First-principles data

1. Si(100)-(2×1):Cl with one Cl per dimer atom, etch step (*Si)2(*SiCl)SiCl + HCl(g) → (*Si)2SiCl2 + *SiHCl (HCl breaking the Si-Si dimer bond; biaxially strained by -2%), simulation cell of 1.14 nm²: RPBE//r2SCAN+rVV10 (remark: not checked against measurements) adsorption energy before reaction (negative if bound) 0.04 eV, reaction energy (from the separated reactants to the product) 1.11 eV
2. α-cristobalite SiO2(101) with 4.9 single silanols per nm², etch step (*O)3Si(CF3) + H2O(g) → (*O)2Si(CF3)(OH) + *OH (H2O breaking the Si-O back bond), 1.63 nm² cell: HSE06-D3(BJ)//r2SCAN+rVV10 with a ωB97M-V cluster correction (remark: not checked against measurements) adsorption energy before reaction (negative if bound) -0.53 eV, reaction energy (from the separated reactants to the product) 0.03 eV